First-principles data

DFT (r2SCAN) gives Mg7In2Ga (space group P3m1) a lattice constant a of 4.808 Å and a lattice constant c of 11.62 Å.
DFT (r2SCAN) gives the (001) face of Nb1 O2 (space group P2_1/c) (5.1 Å thick film) an electron affinity of 4.15 eV.